DFT results

Within DFT (r2SCAN), Bi3 Rh1 (space group Pnma) is found to have a B0 of 41 GPa.
Within r²SCAN+rVV10, Al5 Gd1 Lu2 O12 (space group I4₁22) is found to have a B0 of 195 GPa.
Within DFT (r2SCAN), Zr2Pd9Hg (space group P4/mmm) is found to have a B0 of 169 GPa.
tantalum triselenide (space group P2₁/m) was studied in r²SCAN+rVV10, where its B0 equals 49 GPa.
Al4 O6 Sr1 (space group P3̄1c) was studied in DFT (r2SCAN), where its B0 equals 145 GPa.
Experiment gives GaAs (zincblende, F-43m) a bulk modulus of 75.4 GPa. SC16 GaAs (space group Pa-3) was studied in DFT (r2SCAN), where its B0 equals 68 GPa.
Hf3 N4 Sc1 (space group P6₃/mmc) was studied in DFT (r2SCAN), where its B0 equals 259 GPa.
Ca1 H3 I1 O6 (space group R3) was studied in r²SCAN+rVV10, where its B0 equals 45 GPa.
Within DFT (r2SCAN), O2 Pb1 Y1 (space group R3̄m) is found to have a B0 of 104 GPa.
Within r²SCAN+U, σ-Ni2P2O7 (space group P21/c) is found to have a B0 of 137 GPa.
Within DFT (r2SCAN), Li2 S2 V1 (space group P3̄m1) is found to have a B0 of 63 GPa.
manganese monoboride (space group Cmcm) was studied in DFT (r2SCAN), where its B0 equals 252 GPa.
K1 La1 O1 Sb2 Zn2 (space group P4/nmm) was studied in r²SCAN+rVV10, where its B0 equals 45 GPa.
Within DFT (r2SCAN), Ge2 Hf1 O9 Sr3 (space group P3̄m1) is found to have a B0 of 184 GPa.
Within DFT (r2SCAN), Nb1 Si1 Zr1 (space group Pnma) is found to have a B0 of 160 GPa.
Within DFT (r2SCAN), ordered ZnGe₀.₅Si₀.₅As₂ (space group I4̄) is found to have a B0 of 73 GPa.
Li1 Si8 Y7 (space group Pmmn) was studied in DFT (r2SCAN), where its B0 equals 81 GPa.
Cr1 Ge1 O6 Sb1 (space group P4₂nm) was studied in r²SCAN+U, where its B0 equals 233 GPa.
lanthanum heptatantalate (space group P6̄c2) was studied in DFT (r2SCAN), where its B0 equals 201 GPa.
Ca1 O7 Ti1 V2 (space group Pnma) was studied in r²SCAN+U, where its B0 equals 55 GPa.
Within r²SCAN+U, Al2 Ni1 O6 Ti1 (space group R3) is found to have a B0 of 231 GPa.
Within DFT (r2SCAN), strontium pyrotantalate (space group Cmc2₁) is found to have a B0 of 125 GPa.
Within r²SCAN+rVV10, Mo1 Se2 Tl1 (space group P6₃/mmc) is found to have a B0 of 51 GPa.
Within DFT (r2SCAN), Cu2 S2 Se1 Sn1 (space group Cmc2₁) is found to have a B0 of 69 GPa.